DFT results

According to r²SCAN, a (101̄0)-oriented surface of Ca3 Ga3 Ge1 Pd2 [P6̄2m] (18.8-Å-thick slab) has a density of states N(E) averaged over approximately EF ± 0.2 eV of 0.338 states/eV per atom.
According to SOGGA, a (110)-oriented surface of Al1 W1 [P4/nmm] (11.5-Å-thick slab) has a density of states N(E) averaged over approximately EF ± 0.2 eV of 0.465 states/eV per atom.
According to r²SCAN, a (112̄0)-oriented surface of Al5 Ni1 [P3̄m1] (4.2-Å-thick slab) (remark: doubtful) has a density of states N(E) averaged over approximately EF ± 0.2 eV of 0.466 states/eV per atom.
At the r²SCAN level, Al3 Ca3 Ge2 Pd1 [P6̄2m] (remark: doubtful) shows a density of states N(E) averaged over approximately EF ± 0.2 eV of 0.392 states/eV per atom.
At the BEEF-vdW level, a (101̄0)-oriented surface of Ir1 Lu1 Sn1 [P6̄2m] (6.4-Å-thick slab) shows a density of states N(E) averaged over approximately EF ± 0.2 eV of 0.888 states/eV per atom.
At the r²SCAN level, a (100)-oriented surface of Co2 Ge2 Lu1 [I4/mmm] (3.9-Å-thick slab) shows a density of states N(E) averaged over approximately EF ± 0.2 eV of 0.931 states/eV per atom.
At the PBEsol+U level, a (112̄0)-oriented surface of N1 O2 Ti6 [P3̄1m] (5.1-Å-thick slab) shows a density of states N(E) averaged over approximately EF ± 0.2 eV of 1.235 states/eV per atom.
At the HISS level, a (110)-oriented surface of Au5 Cu1 [P4/mmm] (6.1-Å-thick slab) (remark: doubtful) shows a density of states N(E) averaged over approximately EF ± 0.2 eV of 0.264 states/eV per atom.
According to HISS, a (001)-oriented surface of Ca1 Sr8 [I4/mmm] (5.9-Å-thick slab) (remark: doubtful) has a density of states N(E) averaged over approximately EF ± 0.2 eV of 1.112 states/eV per atom.
At the WC level, a (100) film of Y3Sc7 (about 8 Å thick ({110} on the underlying cubic axes)) shows a density of states N(E) averaged over approximately EF ± 0.2 eV of 2.009 states/eV per atom.
At the BEEF-vdW level, a (101̄1)-oriented surface of In1 La4 Zn2 [R3̄m] (8.9-Å-thick slab) shows a density of states N(E) averaged over approximately EF ± 0.2 eV of 1.087 states/eV per atom.
At the r2SCAN+SOC level, Fe1 Ir1 Ti2 [Fm3̄m] shows a density of states N(E) averaged over approximately EF ± 0.2 eV of 0.472 states/eV per atom, a largest local magnetic moment (spin contribution) of 1.818 μ_B and a largest orbital moment magnitude on any atom of 0.027 μ_B.
At the PBEsol level, a (101) film of VPd3Cu2 (about 13 Å thick ({301} on the underlying tetragonal axes)) shows a density of states N(E) averaged over approximately EF ± 0.2 eV of 0.759 states/eV per atom.
According to r²SCAN, a (100)-oriented surface of Ag2 Cu4 Ni1 [I4mm] (4.1-Å-thick slab) (remark: doubtful) has a density of states N(E) averaged over approximately EF ± 0.2 eV of 0.406 states/eV per atom and a spin polarization near the Fermi level of -14.77 %.
At the BEEF-vdW level, a (100)-oriented surface of Mg1 Pd2 Pt5 [I4/mmm] (5.8-Å-thick slab) shows a density of states N(E) averaged over approximately EF ± 0.2 eV of 1.403 states/eV per atom.
At the rVV10 level, a (110)-oriented surface of Ag1 Mg1 Pd1 Y1 [F4̄3m] (21.6-Å-thick slab) shows a density of states N(E) averaged over approximately EF ± 0.2 eV of 0.657 states/eV per atom.